Ba2PbS3 in P-3m1 was studied in PET-MAD-S 1.6 (machine-learned potential), where its formation energy equals -1.9 eV/atom.